{"formula": "BCl₃ adsorbed on amorphous SiO₂ (F: 4.1 nm⁻²)", "case": "coverage 0.69 per nm², reacted: split into BCl2 (on O) and Cl (on Si), 1 B-Cl bond opened", "xc": "r2SCAN+rVV10", "remark": "not checked against measurements; one small patch, and a learned potential made the glass; the surface is metastable, as it has a lower form; other products may be lower", "reactive adsorption energy from the gas (negative if exothermic) [eV]": -1.30}
{"formula": "GaMe3 adsorbed on Si(100)-(2×1), with one F on each dimer atom", "case": "coverage 0.85 per nm², reacted: split into GaC2H6 (on Si) and CH3 (on Si), 1 Ga-C bond opened", "xc": "r2SCAN+rVV10", "remark": "not checked against measurements; other products may be lower", "reactive adsorption energy from the gas (negative if exothermic) [eV]": -1.22}